## Ti3RhCo2 (P4/mmm)
DFT (PBEsol) results
net magnetic moment: 0.21 μB per atom